Calculated properties

| crystal | space group | case | theory | remark | result | experimental value |
|---|---|---|---|---|---|---|
| Sr2PdAuIn4 | Amm2 | - | MACE-MPA-0 (machine-learned potential) | - | modulus of rigidity (Hill average) 19.45 GPa; aggregate Young's modulus Y (VRH) 50.74 GPa; ν (Hill average) 0.304; longitudinal acoustic velocity (polycrystalline average) 3.028 km s⁻¹; shear sound speed (polycrystalline) 1.607 km s⁻¹; elastic Debye temperature θD 180.8 K | - |
| NbTaTi | P3m1 | - | MS1 | - | average volume per atom 17.5 Å³/atom | - |
| Al₄PtRu₃ | Pmmm | - | LDA (VWN) | - | electronic DOS in a window of about ±0.2 eV centered on the Fermi energy 0.552 states/eV per atom | - |
| PdCoY₂Si₂ | Pmmn | - | PBE | - | net magnetization 0.00 μ_B/atom | - |
| C2H4N2O2 | P21/c | at 3 GPa | rVV10 | - | electron effective mass 1.15 mₑ | - |
| SrTiO3 | R3m | - | r2SCAN | - | theoretical band gap 2.51 eV | SrTiO3 (Pm-3m): band gap 3.2 eV (bulk) |
| vacancy-ordered double perovskite potassium hexabromostannate | Fm3̄m | - | PBEsol | - | enthalpy of formation -1.32 eV/atom | K2SnBr6 (phase not stated): formation enthalpy -1218 kJ/mol, or -1.4026 eV/atom (298 K) |
| α-silver gallium oxide | - | - | TASK | doubtful | hole effective mass mh* harmonically averaged over directions 0.739 mₑ | - |
| CuNpSbO | P4/nmm | +3.6% shear deformation between [110] and [001] | PBEsol | - | net magnetization 0.81 μ_B/atom | - |
| Hf3Nb3Pt2 | Pmm2 | -3% uniaxial strain along [010] | vdW-DF2 | - | electronic DOS in a window of about ±0.2 eV centered on the Fermi energy 0.741 states/eV per atom; E_strain 14.78 meV atom⁻¹; uniaxial tensile stress (negative in compression) -8.138 GPa | - |
| BiLi | R3̄m | - | PBEsol | - | average volume per atom 23.4 Å³/atom | - |
| ScGeBiTe4 | - | sheet, +3% biaxial strain in its plane | HSEsol | - | theoretical band gap 1.07 eV | - |
| Al₄NP₂As | Pmm2 | - | mBEEF | - | enthalpy of formation -0.73 eV/atom | - |
| VScSb | I4/mmm | - | MS0 | - | enthalpy of formation -0.59 eV/atom | - |
| Ni₃FeB₄ | Pmm2 | - | PBEsol | - | enthalpy of formation -0.35 eV/atom | - |
| C₁₈H₁₀Br₂N₂O₄ | P2₁/c | at a pressure of 0.5 GPa | PET-MAD-S 1.6+D3(BJ) (machine-learned potential) | doubtful: the cell's symmetry or starting geometry may have kept it from a lower structure | lowest optical-branch frequency at the BZ center (negative for an imaginary mode) 26.26 1/cm | - |